Q: What does DFT (r2SCAN) give for an interstitial phosphorus atom (P_i) in cubic Mo3Zn2N (space group P4_132, no. 213) (remark: with the framework broken)?
A: The P–host binding energy for a single guest atom is -3.44 eV.

Q: What does DFT (r2SCAN) give for an interstitial phosphorus atom (P_i) in hexagonal Nb2Mo2AlC3 (space group P6_3/mmc, no. 194) (remark: for that concentration alone, with the framework broken)?
A: The P–host binding energy for a single guest atom is 0.50 eV.

Q: What does DFT (r2SCAN) give for an interstitial phosphorus atom (P_i) in triclinic Pd4Ge (space group P-1, no. 2)?
A: The P–host binding energy for a single guest atom is 0.30 eV, the volume occupied by a single inserted P atom is 20.1 Å^3 and the change in total cell magnetisation on addition of one phosphorus atom is 0.00 μB.

Task: estimate the DFT (r2SCAN) result for interstitial P in RbAg3Al2 (space group Cmcm) (remark: in a cell of 24 atoms).
Answer: P–host binding energy for a single guest atom -0.12 eV and volume occupied by a single inserted P atom 29.4 Å^3